First-principles data

## Cu₂ScGaSe₄ (No. 121)
r²SCAN results
remark: without LO-TO splitting
highest Γ-point phonon frequency: 273 cm^-1

## TiVP (P-62m)
GGA-PBEsol results
lowest ω_opt(Γ) (< 0 if imaginary): 136.7 cm^-1

## TaV₂SiC₄ (No. 156), (101̄0) plane strained biaxially by -2%
PET-OMat-S (machine-learned potential) results
remark: without LO-TO splitting
highest Γ-point phonon frequency: 753 cm^-1

## CoPt2NiSi2 (R3m), +0.75% biaxial strain in the (0001) plane
HSE results
density of states within about 0.2 eV of the Fermi energy: 0.209 states/eV per atom
strain-induced change in total energy: 1.214 meV atom⁻¹
avg. in-plane stress (+ = tension): 1.824 GPa